DFT results

crystal & system & theory & remark & isotropic hyperfine parameter a for In-115 [MHz] & ¹¹⁵In hyperfine coupling tensor principal component (smallest in magnitude) [MHz] & intermediate-magnitude principal value of the ¹¹⁵In hyperfine tensor [MHz] & strongest principal hyperfine coupling to the indium-115 nucleus [MHz] \\
\hline
amorphous In-Ga-Zn oxide (In:Ga:Zn = 2:3:1) & In atom (neighbours O at 2.06, 2.17, 2.18, 2.27, 2.30 and 2.45 Å; nearest metal Zn at 2.99 Å; 5.89 Å from the defect) at an O vacancy (charge +1; the missing O was bonded to 2 In and 1 Ga; nearest metals In at 2.3 Å, In at 2.4 Å, Ga at 2.9 Å, In at 3.0 Å and Zn at 3.4 Å) & HSE06 on r2SCAN geometries & not checked against measurements; a learned potential made the glass; it may ionize in a larger cell; this method's Ga and In couplings were 30 to 70% too small in two measured radicals; the isotropic part lacks core polarization; this form is never the stable one in HSE06 & 159 & 158 & 158 & 161 \\
a-InGaZnO$_{4}$ & In atom (neighbours O at 2.12, 2.13, 2.15, 2.19, 2.29 and 2.37 Å; nearest metal Ga at 3.08 Å; 3.29 Å from the defect) at interstitial H (charge 0; as H on metal; nearest metals Zn at 1.7 Å, Zn at 2.0 Å, Ga at 2.7 Å, Zn at 2.9 Å and In at 3.2 Å) & HSE06 on r2SCAN geometries & a learned potential made the glass; this method's Ga and In couplings were 30 to 70% too small in two measured radicals; the isotropic part lacks core polarization; this form is never the stable one in HSE06 & -24.6 & -23.6 & -24.6 & -25.6 \\
non-crystalline In–Ga–Zn oxide with [In]:[Ga]:[Zn] = 2:1:2 & In atom (neighbours O at 2.13, 2.19, 2.22, 2.22, 2.39 and 2.53 Å; nearest metal Zn at 2.92 Å; 4.74 Å from the defect) at interstitial H (charge 0; as H on metal; nearest metals Zn at 1.7 Å, Ga at 2.0 Å, In at 2.9 Å, In at 3.0 Å and Ga at 3.2 Å) & HSE06 on r2SCAN geometries & a learned potential made the glass; the structure isn't a minimum in HSE06; this method's Ga and In couplings were 30 to 70% too small in two measured radicals; the isotropic part lacks core polarization; this form is never the stable one in HSE06 & -42.3 & -38.1 & -44.3 & -44.6 \\
non-crystalline In-Ga oxide of metal composition In:Ga = 1:5 & In atom (neighbours O at 2.06, 2.08, 2.11 and 2.39 Å; nearest metal Ga at 2.97 Å; 5.2 Å from the defect) at an O vacancy holding one H (charge 0; as H on metal; the missing O was bonded to 3 Ga; nearest metals Ga at 1.8 Å, Ga at 1.8 Å, Ga at 2.4 Å, Ga at 3.4 Å and Ga at 3.5 Å) & r²SCAN & not checked against measurements; a learned potential made the glass; this method's Ga and In couplings were 30 to 70% too small in two measured radicals; the isotropic part lacks core polarization; this form is never the stable one in HSE06 & 1758 & 1692 & 1701 & 1881 \\
non-crystalline In–Ga–Zn oxide with [In]:[Ga]:[Zn] = 1:1:2 & In atom (neighbours O at 2.09, 2.16, 2.16, 2.31 and 2.57 Å; nearest metal Ga at 3.18 Å; 2.05 Å from the defect) with the most spin in its sphere at an O vacancy holding one H (charge 0; as H on metal; the missing O was bonded to 1 In, 1 Ga and 2 Zn; nearest metals In at 2.0 Å, In at 2.0 Å, Zn at 2.1 Å, Ga at 2.6 Å and Zn at 3.3 Å) & HSE06 on r2SCAN geometries & not checked against measurements; a learned potential made the glass; it may ionize in a larger cell; this method's Ga and In couplings were 30 to 70% too small in two measured radicals; the isotropic part lacks core polarization; this form is never the stable one in HSE06 & 2199 & 2145 & 2149 & 2304 \\
a-In$_{2}$O$_{3}$ & In atom (neighbours O at 2.07, 2.09, 2.17, 2.18 and 2.30 Å; nearest metal In at 3.14 Å; 5.12 Å from the defect) at an O vacancy holding one H (charge 0; as H on metal; the missing O was bonded to 3 In; nearest metals In at 1.6 Å, In at 2.1 Å, In at 2.4 Å, In at 3.1 Å and In at 3.8 Å) & r²SCAN & not checked against measurements; a learned potential made the glass; this method's Ga and In couplings were 30 to 70% too small in two measured radicals; the isotropic part lacks core polarization; this form is never the stable one in HSE06 & 117 & 114 & 115 & 123 \\
amorphous In-Ga-Zn oxide (In:Ga:Zn = 1:2:1) & In atom (neighbours O at 2.12, 2.13 and 2.14 Å; nearest metal In at 3.14 Å; 1.74 Å from the defect) with the most spin in its sphere at an O vacancy (charge +1; the missing O was bonded to 1 In and 2 Ga; nearest metals In at 1.7 Å, Ga at 2.0 Å, Ga at 2.0 Å, Ga at 3.6 Å and Ga at 3.8 Å) & r²SCAN & not checked against measurements; a learned potential made the glass; this method's Ga and In couplings were 30 to 70% too small in two measured radicals; the isotropic part lacks core polarization; this form is never the stable one in HSE06 & 5814 & 5719 & 5723 & 5999 \\
amorphous In-Ga-Zn oxide (In:Ga:Zn = 3:1:1) & In atom (neighbours O at 2.08, 2.13, 2.19, 2.22, 2.27 and 2.40 Å; nearest metal Ga at 3.08 Å; 4.6 Å from the defect) at an O vacancy holding two H (charge +1; as two H on metals; the missing O was bonded to 1 In and 3 Zn; nearest metals Zn at 2.0 Å, Zn at 2.1 Å, In at 2.2 Å, Zn at 2.8 Å and Zn at 3.3 Å) & r²SCAN & a learned potential made the glass; the structure isn't a minimum in HSE06; this method's Ga and In couplings were 30 to 70% too small in two measured radicals; the isotropic part lacks core polarization; this form is never the stable one in HSE06 & -39.6 & -37.2 & -40.5 & -41.2 \\